## cubic K1 Pt4 Th1 [F-43m, No. 216]
DFT-r2SCAN results
E<sub>form</sub>: -0.78 eV atom⁻¹

## Mg8CdMo15O32 [Cm]
r2SCAN+U results
modulus of rigidity: 45 GPa
elastic modulus: 123 GPa

## monoclinic B6 Cu1 O13 Zn3 [Cm, No. 8], ion: O, by: vacancy, directions: 1
r2SCAN+U (on a learned potential's structures, which DFT didn't relax again where its forces were small, with any size correction from that potential's own relaxations) results
remark: here with no correction for the supercell's size
activation energy for oxygen migration by the vacancy mechanism along the most favourable path: 0.92 eV

## triclinic Hf1 La3 Mg3 O12 Ta1 [P1, No. 1]
DFT-r2SCAN results
elongation of the crystal's equilibrium form: 1.12
Wulff shape flatness: 1.06
surface area fraction of the dominant form on the equilibrium crystal shape: 13 %
sphericity of the Wulff shape: 0.95

## triclinic ordered WTeSe<sub>0.5</sub>S<sub>0.5</sub> [P-1, No. 2]
r2SCAN+rVV10 results
total magnetic moment per atom: 0.00 μ_B/atom

## monoclinic Cu1 Ge16 Mg16 Sb31 [P2, No. 3]
HSEsol results
computed E<sub>gap</sub>: 0.64 eV

## monoclinic Be1 Na2 Se4 Si1 [Pc, No. 7]
DFT-r2SCAN results
E<sub>form</sub>: -0.96 eV atom⁻¹

## rhombohedral B6 Hf4 In2 N2 Pb1 Ti3 [R-3m, No. 166]
DFT-r2SCAN results
calculated density: 9.54 g/cm3
E<sub>compound</sub> − E<sub>competing</sub> phases: 50 meV atom⁻¹
crystal binding energy relative to isolated atoms: 6.23 eV atom⁻¹
density of states at the Fermi level: 0.34 per eV per atom

## orthorhombic In9 Nd11 Ni4 [Cmmm, No. 65], (110)-oriented surface, spin-unpolarized
DFT-r2SCAN results
surface energy γ: 0.96 J/m²

## monoclinic ordered CsNaBiTe<sub>0.5</sub>S<sub>1.5</sub> [Pc, No. 7]
r2SCAN+rVV10 results
bulk modulus B: 17 GPa

## rhombohedral Mg2 Nd1 Ni9 [R-3m, No. 166]
DFT-r2SCAN results
formation energy of the most stable exchange antisite pair: 0.86 eV

## Ni7Ga2O10 [P1]
r2SCAN+U results
total magnetic moment per atom: 0.00 μ_B/atom

## mullite-type Bi<sub>2</sub>Al<sub>4</sub>O<sub>9</sub>
DFT-HSE06 results
minimum vertical separation between the two lowest conduction bands near the CBM (HSE06, up to 5 eV): 0.56 eV

## tetragonal O4 Sb1 Sc1 [I4<sub>1</sub>/a, No. 88]
G0W0@r2SCAN results
computed G₀W₀ quasiparticle band gap: 4.71 eV

## orthorhombic La1 Pd2 [Cmcm, No. 63]
DFT-r2SCAN results
E<sub>form</sub>: -0.84 eV atom⁻¹

## orthorhombic Ba1 Sn1 Sr1 [Pnma, No. 62]
r2SCAN+rVV10 results
calculated density: 4.67 g/cm3
E<sub>compound</sub> − E<sub>competing</sub> phases: -22 meV atom⁻¹
crystal binding energy relative to isolated atoms: 3.35 eV atom⁻¹

## orthorhombic Ac1 La1 N2 [Pmm2, No. 25]
G0W0@r2SCAN results
computed G₀W₀ quasiparticle band gap: 1.20 eV

## tetragonal Ag1 Ga1 Se4 Zn2 [I-42m, No. 121]
DFT-r2SCAN results
total magnetic moment per atom: 0.00 μ_B/atom

## monoclinic Au4 Bi6 C9 Zr12 [C2/m, No. 12]
DFT-r2SCAN results
E<sub>form</sub>: -0.72 eV atom⁻¹

## tetragonal Ir1 Pd2 Ti2 [I4/mmm, No. 139], (110)-oriented surface
DFT-r2SCAN results
work function φ: 4.34 eV

## orthorhombic As1 Cu1 Mg1 O4 [Cmcm, No. 63]
DFT-HSE06 results
computed E<sub>gap</sub>: 2.06 eV

## Ba3Mg4Ir4 [I4/mmm]
r2SCAN+rVV10 results
E<sub>form</sub>: -0.24 eV atom⁻¹

## tetragonal Bi2 La1 O2 Ti2 [P4/nmm, No. 129]
r2SCAN+rVV10 results
E<sub>form</sub>: -1.93 eV atom⁻¹

## orthorhombic Hf1 O4 Sn1 [Pmmm, No. 47]
DD-r2SCANH with spin-orbit coupling results
minimum direct energy gap less the fundamental gap with the dielectric-dependent hybrid DD-r²SCANH: 0.00 eV

## trigonal Ac1 Ca2 I4 P1 [P3m1, No. 156]
DFT-r2SCAN results
calculated density: 4.40 g/cm3
E<sub>compound</sub> − E<sub>competing</sub> phases: 36 meV atom⁻¹
crystal binding energy relative to isolated atoms: 3.81 eV atom⁻¹

## orthorhombic Be1 I4 Mg1 [I222, No. 23]
r2SCAN+rVV10 results
E<sub>form</sub>: -0.88 eV atom⁻¹

## trigonal Bi4 Ge1 Se7 [P-3m1, No. 164]
r2SCAN+D4 results
E<sub>form</sub>: -0.39 eV atom⁻¹

## hexagonal Cd4 La23 Pt7 [P6<sub>3</sub>mc, No. 186]
DFT-r2SCAN results
cell volume per atom: 31.2 Å³/atom

## Th2CdZnAs2N2 [P2/m]
r2SCAN+rVV10 results
E<sub>form</sub>: -1.28 eV atom⁻¹

## monoclinic KYbP<sub>2</sub>O<sub>7</sub>·2H<sub>2</sub>O [P2<sub>1</sub>/c, No. 14]
DFT-r2SCAN results
remark: the magnetic order is undecided
total magnetic moment per atom: 0.06 μ_B/atom

## cubic Al1 Ba1 Hf1 La1 O6 [F-43m, No. 216]
G0W0@r2SCAN (with r2SCAN's spin-orbit coupling added) results
computed smallest direct gap from G0W0 with spin-orbit coupling: 5.46 eV
computed ΔE<sub>g</sub> (direct minus fundamental, SOC-corrected G0W0): 0.00 eV

## trigonal Bi2 O14 Sb1 Se2 V1 [P-31c, No. 163]
r2SCAN+rVV10 results
total magnetic moment per atom: 0.00 μ_B/atom